Simulation summary

SSn$_{6}$Te$_{5}$ (P$\bar{3}$m1)
functional: optB86b-vdW
remark: doubtful: it includes the strain energy of another functional's geometry
E$_{form}$: -0.36 eV/atom

Hg$_{3}$S$_{5}$SeZn$_{3}$ (P3m1)
functional: BLYP
calculated VBM–CBM gap: 0.27 eV